DFT (r2SCAN) predicts that ScWB3 [Cmcm] has a mean net atomic charge of Sc from Bader analysis of 1.56 e, a mean net atomic charge of W from Bader analysis of 0.78 e and a mean net atomic charge of B from Bader analysis of -0.78 e.

DFT (r2SCAN) gives Sc5SbSe5 [C2/m] a mean net atomic charge of Sc from Bader analysis of 1.68 e, a mean net atomic charge of Sb from Bader analysis of -1.64 e and a mean net atomic charge of Se from Bader analysis of -1.35 e.

DFT (r2SCAN) gives La3TaO7 [P-1] a mean net atomic charge of La from Bader analysis of 2.15 e, a mean net atomic charge of Ta from Bader analysis of 3.02 e and a mean net atomic charge of O from Bader analysis of -1.35 e.

DFT (r2SCAN) gives CaScMg2Au4 [R-3m, #166] a mean net atomic charge of Ca from Bader analysis of 1.39 e, a mean net atomic charge of Sc from Bader analysis of 1.67 e, a mean net atomic charge of Mg from Bader analysis of 1.57 e and a mean net atomic charge of Au from Bader analysis of -1.55 e.

DFT (r2SCAN) gives TmNiGe2 [Cmcm] a mean net atomic charge of Tm from Bader analysis of 1.66 e, a mean net atomic charge of Ni from Bader analysis of -0.61 e and a mean net atomic charge of Ge from Bader analysis of -0.52 e.

DFT (r2SCAN) predicts that Sc4Ru3Pt [R-3m, #166] has a mean net atomic charge of Sc from Bader analysis of 1.53 e, a mean net atomic charge of Ru from Bader analysis of -1.43 e and a mean net atomic charge of Pt from Bader analysis of -1.85 e.

DFT (r2SCAN) predicts that LaMnNiC2 [I-4m2, #119] has a mean net atomic charge of La from Bader analysis of 1.53 e, a mean net atomic charge of Mn from Bader analysis of 0.82 e, a mean net atomic charge of Ni from Bader analysis of 0.29 e and a mean net atomic charge of C from Bader analysis of -1.32 e.

DFT (r2SCAN) predicts that Sc6Pd5Sb [Cmmm, #65] has a mean net atomic charge of Sc from Bader analysis of 1.58 e, a mean net atomic charge of Pd from Bader analysis of -1.59 e and a mean net atomic charge of Sb from Bader analysis of -1.48 e.

DFT (r2SCAN) gives BeSiAsP [Cc, #9] a mean net atomic charge of Be from Bader analysis of 1.59 e, a mean net atomic charge of Si from Bader analysis of 1.78 e, a mean net atomic charge of As from Bader analysis of -1.49 e and a mean net atomic charge of P from Bader analysis of -1.88 e.

DFT (r2SCAN) gives LaHfPt [P4/nmm] a mean net atomic charge of La from Bader analysis of 1.21 e, a mean net atomic charge of Hf from Bader analysis of 1.53 e and a mean net atomic charge of Pt from Bader analysis of -2.74 e.

DFT (r2SCAN) predicts that BaCaHfSnO6 [F-43m, #216] has a mean net atomic charge of Ba from Bader analysis of 1.58 e, a mean net atomic charge of Ca from Bader analysis of 1.67 e, a mean net atomic charge of Hf from Bader analysis of 2.69 e, a mean net atomic charge of Sn from Bader analysis of 2.60 e and a mean net atomic charge of O from Bader analysis of -1.42 e.

r²SCAN+U predicts that Sr5Co2F16 [Ccce, #68] has a mean net atomic charge of Sr from Bader analysis of 1.74 e, a mean net atomic charge of Co from Bader analysis of 2.00 e and a mean net atomic charge of F from Bader analysis of -0.79 e.

DFT (r2SCAN) predicts that Y2ScPt4Ga3 [P-4m2] has a mean net atomic charge of Y from Bader analysis of 1.82 e, a mean net atomic charge of Sc from Bader analysis of 1.57 e, a mean net atomic charge of Pt from Bader analysis of -1.47 e and a mean net atomic charge of Ga from Bader analysis of 0.22 e.

DFT (r2SCAN) gives Rh2AuBe3 [P4/mmm] a mean net atomic charge of Rh from Bader analysis of -1.89 e, a mean net atomic charge of Au from Bader analysis of -0.96 e and a mean net atomic charge of Be from Bader analysis of 1.58 e.

DFT (r2SCAN) gives PdZn3Al12 [P4/mmm, #123] a mean net atomic charge of Pd from Bader analysis of -2.04 e, a mean net atomic charge of Zn from Bader analysis of -0.62 e and a mean net atomic charge of Al from Bader analysis of 0.33 e.

DFT (r2SCAN) predicts that BaAg4Sb2 [P42/mnm, #136] has a mean net atomic charge of Ba from Bader analysis of 1.29 e, a mean net atomic charge of Ag from Bader analysis of -0.04 e and a mean net atomic charge of Sb from Bader analysis of -0.57 e.

DFT (r2SCAN) gives TaFe9Al2 [P4/mmm, #123] a mean net atomic charge of Ta from Bader analysis of 0.87 e, a mean net atomic charge of Fe from Bader analysis of -0.43 e and a mean net atomic charge of Al from Bader analysis of 1.49 e.

r²SCAN+rVV10 predicts that Rb6SnBr8 [R-3, #148] has a mean net atomic charge of Rb from Bader analysis of 0.84 e, a mean net atomic charge of Sn from Bader analysis of 1.17 e and a mean net atomic charge of Br from Bader analysis of -0.78 e.

DFT (r2SCAN) gives LiAgCl2 [I-42d, #122] a mean net atomic charge of Li from Bader analysis of 0.90 e, a mean net atomic charge of Ag from Bader analysis of 0.58 e and a mean net atomic charge of Cl from Bader analysis of -0.74 e.

r²SCAN+rVV10 gives Rb2HfBr4Cl2 [C2/m, #12] a mean net atomic charge of Rb from Bader analysis of 0.87 e, a mean net atomic charge of Hf from Bader analysis of 2.38 e, a mean net atomic charge of Br from Bader analysis of -0.68 e and a mean net atomic charge of Cl from Bader analysis of -0.71 e.

DFT (r2SCAN) gives CuCN2 [Cmcm] a mean net atomic charge of Cu from Bader analysis of 1.11 e, a mean net atomic charge of C from Bader analysis of 1.77 e and a mean net atomic charge of N from Bader analysis of -1.44 e.

DFT (r2SCAN) gives laffittite (AgHgAsS3) a mean net atomic charge of Ag from Bader analysis of 0.45 e, a mean net atomic charge of Hg from Bader analysis of 0.59 e, a mean net atomic charge of As from Bader analysis of 0.88 e and a mean net atomic charge of S from Bader analysis of -0.64 e.

r²SCAN+rVV10 predicts that AgBiO2 [P21/m, #11] has a mean net atomic charge of Ag from Bader analysis of 0.49 e, a mean net atomic charge of Bi from Bader analysis of 1.88 e and a mean net atomic charge of O from Bader analysis of -1.19 e.

DFT (r2SCAN) gives Pd3AgAu4 [I4/mmm, #139] a mean net atomic charge of Pd from Bader analysis of 0.05 e, a mean net atomic charge of Ag from Bader analysis of 0.27 e and a mean net atomic charge of Au from Bader analysis of -0.10 e.